Calculated properties

rhombohedral MgMnIr2 [R-3m] by HSE06 → computed band gap 0.00 eV
cubic SrAlBr6 [Fm-3m] by MACE-MPA-0 (machine-learned potential) → V/N 43.8 A^3/atom